Simulation summary

Q: What does r2SCAN ΔSCF on r2SCAN+rVV10 geometries give for a Si atom (in SiH2; bonded to 2 H, and to N of the surface) of the adsorbed product of the step N-SiH3* + H → N-SiH2* + H2 (earlier: SiH3(NiPr2) binds at N-H and loses NiPr2 as HNiPr2) on β-Si3N4(0001) termination carrying 6.0 NH2 + 6.0 NH per nm² (adsorbate coverage of 0.67 per nm²) (remark: not checked against measurements; the product may have lower forms)?
A: The initial-state part of the Si 2p3/2 shift (relative to Si bonded to 3 H and N in gaseous SiH3(NiPr2)) is -0.27 eV.

Q: What does r2SCAN ΔSCF on r2SCAN+rVV10 geometries give for a Si atom (bonded to N and 3 C) of intact adsorbed SiMe3(NMe2) on clean Ru(0001) (adsorbate coverage of 0.99 per nm²) (remark: not checked against measurements)?
A: The initial-state part of the Si 2p3/2 shift (relative to Si bonded to N and 3 C in gaseous SiMe3(NMe2), after adding the adsorbate-free surface's work function) is 2.18 eV.

Q: What does r2SCAN ΔSCF on r2SCAN+rVV10 geometries give for a Si atom (bonded to 2 N and 2 C) of intact adsorbed SiMe2(NMe2)2 on bare W(110) (coverage 0.88 per nm²) (remark: not checked against measurements; at best metastable, as a reacted form is lower)?
A: The initial-state part of the Si 2p3/2 shift (relative to Si bonded to 2 N and 2 C in gaseous SiMe2(NMe2)2, after adding the adsorbate-free surface's work function) is 3.00 eV.

Q: What does r2SCAN ΔSCF on r2SCAN+rVV10 geometries give for a Si atom (bonded to 2 C and 2 Cl) of intact adsorbed SiMe2Cl2 on clean Si(100)-p(2×2) with buckled dimers (adsorbate coverage of 0.85 per nm²) (remark: its lab check passed, but had no case like this; at best metastable, as a reacted form is lower)?
A: The Si 2p3/2 initial-state shift vs. the substrate line is 1.96 eV.

Q: What does r2SCAN ΔSCF on r2SCAN+rVV10 geometries give for a Si atom (bonded to 4 I) of intact adsorbed SiI4 on clean NiAl(110) slab (adsorbate coverage of 1.08 per nm²) (remark: not checked against measurements; at best metastable, as a reacted form is lower)?
A: The silicon 2p3/2 chemical shift (initial-state part, relative to silicon bonded to 4 I in SiI4 vapour, after adding the work function of the surface without adsorbates) is 0.16 eV.

Q: What does r2SCAN ΔSCF on r2SCAN+rVV10 geometries give for a Si atom (bonded to 2 N and 2 C) of intact adsorbed SiMe2(NMe2)2 on bare CoSi2(111), ending in a Si-Co-Si trilayer (coverage 0.91 per nm²) (remark: its lab check passed, but had no case like this)?
A: The Si 2p3/2 initial-state shift vs. the substrate line is 1.62 eV.